DFT results

Al(001) deposited on Hf-terminated SrHfO₃(101) / r2SCAN+rVV10 / interface distance d_int 1.96 Å
Bi(0001) deposited on LiYF₄(112) / r2SCAN+rVV10 / interface distance d_int 2.69 Å
Cu(001) deposited on ZnF₂(110) / r2SCAN+rVV10 / interface distance d_int 1.69 Å
Pd(001) on TiO2(101) (rutile structure) / r2SCAN+rVV10 / interface distance d_int 1.76 Å